First-principles data

| crystal | space group | case | method | remark | specific surface energy [J m-2] |
|---|---|---|---|---|---|
| AgCu<sub>4</sub>Al<sub>3</sub> (11-20) | #156 | 4.1 Å slab | EAM (force field) | - | 1.42 |
| CaMgLaAg (110) | #99 | 8.0 Å slab | HSE06 | doubtful: it includes the strain energy of another functional's geometry | 0.73 |
| BaMn2Bi2 | I4/mmm | (100) surface, 4.5 Å film | r2SCAN | not the ground state; doubtful: it includes the strain energy of another functional's geometry | 0.62 |
| Y6AuSe5 | C2/m | (010) surface, 12.1 Å film | SOGGA | doubtful: it includes the strain energy of another functional's geometry | 1.09 |
| SrMgAu5 | I-4m2 | (100) surface, 7.1 Å film | PBEsol | - | 1.04 |
| Hg<sub>2</sub>ZnSTe<sub>2</sub> (100) | #119 | 10.9 Å slab | PET-OMAD-S+D3(BJ) (machine-learned potential) | - | 0.45 |
| MoIr<sub>3</sub>Al<sub>2</sub> (110) | #123 | 10.2 Å slab | r2SCAN | - | 2.69 |
| BaAg<sub>3</sub>In (100) | #107 | 10.0 Å slab | MS-PBEl | doubtful: it includes the strain energy of another functional's geometry | 0.58 |